Sn7CdO8 (Cm)
functional: rev-vdW-DF2
mean distance d_avg of the 2 nearest atoms from the Cd site: 2.245 angstrom

Sn3CdO4 (C2/m)
functional: rev-vdW-DF2
mean distance d_avg of the 2 nearest atoms from the Cd site: 2.286 angstrom